When InGa₃Al₄N₆P₂ (space group Cm) is calculated with DFT-PBEsol, the energy of mixing from Ga2Al2N3P and In2Al2N3P in the Cmm2 structure is 14.25 meV/atom.